Simulation summary

| Compound | Symmetry | System | Method | Remark | Result |
|---|---|---|---|---|---|
| Zr2Pd2Au | Cmcm | (001) surface, 7.3 Å film | DFT-r2SCAN | - | work function 4.0 eV |
| Heusler TiCo2Al | Fm-3m | Ta on the Co site, 25% Ta | MVS | - | density of states within about 0.4 eV of the Fermi level 0.739 states/eV per atom; spin polarisation near the Fermi level 0.00 %; net spin moment of the cell 2.344 μB; largest spin moment on one atom 1.457 μB |
| (100) tetragonal Cd2ZnSeTe2 surface | I-4m2 | 11.0 Å film | DFT-PBEsol | - | ionization potential 5.2 eV |
| Mo2GaC MAX phase | P63/mmc | Br on the C site, 1 in 8 | DFT-HSE06 | - | density of states within about 0.4 eV of the Fermi level 0.371 states/eV per atom |
| monoclinic RbSO2H | C2/m | Se on the O site (site 2 of 3), 1 in 16 | SevenNet-0+D3(BJ) (machine-learned potential) | - | substitution energy 3.2 eV |
| orthorhombic intermetallic ScTiNi | Pnma | - | HISS | - | density of states within about 0.4 eV of the Fermi level 0.402 states/eV per atom |
| trigonal Ni6BSi2 | P31m | neutral B antisite on the Si site, 27-atom cell, from the pure elements | DFT-HSE06 | doubtful: it includes the strain energy of another functional's geometry | defect formation energy 1.8 eV |
| (010) monoclinic KHO surface | P21/c | 9.8 Å film | HSEsol | - | electron affinity 0.7 eV |
| tetragonal Hf4C3N | P4/mmm | - | DFT-HSE06 | - | density of states within about 0.2 eV of the Fermi level 0.138 states/eV per atom |
| Ba8Sb5Te | I-4 | neutral Ba vacancy (site 1 of 2), 28-atom cell, from the pure elements | SevenNet-0 (machine-learned potential) | - | defect formation energy 2.3 eV |
| rhombohedral intermetallic Ru5Ni2 | R-3m | - | HSE03 | - | density of states within about 0.2 eV of the Fermi level 1.032 states/eV per atom |
| rhombohedral intermetallic Ca2Rh3Zn | R-3m | Ga on the Zn site, 1 in 4 | DFT (LDA) | - | density of states within about 0.4 eV of the Fermi level 0.853 states/eV per atom |
| (100) tetragonal intermetallic Y2Au2Bi surface | P4/mbm | 11.8 Å film | DFT-HSE06 | - | work function 3.6 eV |
| AgZnPS2O2 | C2 | - | SevenNet-l3i5 (machine-learned potential) | - | shear modulus (Hill average) 13.78 GPa; Young's modulus (Hill average) 36.10 GPa; highest zone-centre vibration of the computed cell 972.3 cm⁻¹; energy of mixing from AgZnPO4 and AgZnPS4 in the I-4 structure 8.243 meV/atom; Poisson's ratio (Hill average) 0.310; longitudinal speed of sound in a polycrystal 3.607 km/s |
| rhombohedral intermetallic Mg2AuZn3 | R-3m | Cu on the Mg site, 1 in 8 | r2SCAN+SOC | doubtful: it includes the strain energy of another functional's geometry | substitution energy 0.7 eV |
| tetragonal barium niobium oxide BaNb7O9 | P4/mmm | Ga on the Nb site (site 3 of 3), 1 in 14 | DFT-PBEsol | - | substitution energy 2.2 eV |
| (100) tetragonal Ag3AsS4 surface | I-42m | 8.4 Å film | DFT-r2SCAN | - | ionization potential 6.0 eV |
| (101) tetragonal intermetallic TiZn surface | P4/mmm | 13.5 Å film | DFT-r2SCAN | - | work function 4.4 eV |
| triclinic Sc6GeAs2Te3 | P-1 | - | r2SCAN+SOC | - | density of states within about 0.4 eV of the Fermi level 0.382 states/eV per atom |
| (101) tetragonal uranium copper antimonide UCuSb2 surface | P4/nmm | 3.9 Å film | DFT-PBEsol | - | net moment 0.7 μB per atom |
| MgLaNO | Pca21 | (100) surface, 14.2 Å film | DFT-r2SCAN | - | electron affinity 1.6 eV |
| (100) tetragonal magnesium copper zinc selenide MgCuZn2Se4 surface | I-42m | 14.0 Å film | r2SCAN+D3(BJ) | - | density of states within about 0.2 eV of the Fermi level 0.393 states/eV per atom |
| MgSc3In2 | P4/mmm | (110) surface, 10.0 Å film | SCAN+rVV10 | - | density of states within about 0.2 eV of the Fermi level 0.949 states/eV per atom |
| InGa3AlP5 | P1 | neutral In vacancy, 40-atom cell | TASK | - | calculated widest gap near the Fermi level 1.025 eV; calculated gap between filled and empty levels 0.000 eV |
| MgHfCu4 | F-43m | Co substituting for Cu, 1 in 16 | DFT-r2SCAN | - | substitution energy 0.4 eV |
| V2WFe4Ga | Pmmm | - | DFT (LDA) | doubtful: it includes the strain energy of another functional's geometry | energy of mixing from V3Fe4Ga and W3Fe4Ga in the Pmmm structure 9.557 meV/atom |
| (11-20) rhombohedral titanium niobium carbide TiNb3C3 surface | R3m | 7.7 Å film | HSEsol | - | work function 3.5 eV |
| monoclinic SbSe2 | C2/m | two-dimensional (2D) nanosheet, 4 layers | HSE06+D3 | - | cleavage energy 0.3 J/m² |
| HfTiAg2 | P4mm | Nb substituting for Hf, 1 in 8 | DFT-PBEsol | - | substitution energy 0.7 eV |
| K4Mg4As2BiSb | I4mm | - | PET-OMat-S (machine-learned potential) | - | shear modulus (Hill average) 14.95 GPa; Young's modulus (Hill average) 36.74 GPa; highest zone-centre vibration of the computed cell 281.3 cm⁻¹; energy of mixing from K2Mg2AsBi and K2Mg2AsSb in the P4mm structure 0.439 meV/atom; Poisson's ratio (Hill average) 0.229; longitudinal speed of sound in a polycrystal 3.578 km/s |
| cubic intermetallic CoAl12 | Im-3 | - | DFT-HSE06 | doubtful: it includes the strain energy of another functional's geometry | energy of formation 0.0 eV per atom |
| (010) monoclinic magnesium cadmium telluride Mg2CdTe3 surface | Cc | 6.8 Å film | HISS | - | calculated smallest direct gap 3.159 eV |